TaSTe [F-43m] / vdW-DF-cx / DOS within ~0.4 eV of EF: 0.700 states/eV per atom
SnTiSe4 [C2] / r2SCAN / DOS within ~0.4 eV of EF: 0.233 states/eV per atom